Simulation summary

Formula & System & Functional & Remark & Distance from the attacked In to the leaving O [Å] & Distance from the attacked In to the molecule's N [Å] & Distance from the molecule's N to the transferred H [Å] & Distance from the leaving O to the transferred H [Å] \\
\hline
glassy In2O3 & reaction In-O + NH3 → In-NH2 + H-O of one molecule with one In-O bond, at one 2.1 Å bond picked for a low transition state, with the attacked In bonded to 5 O, and the leaving O to 4 In at angles of 109°, 122° and 123° to the bond, in the product & r²SCAN+rVV10 & a learned potential made the glass; other bonds change too & 2.60 & 2.31 & 1.50 & 1.00 \\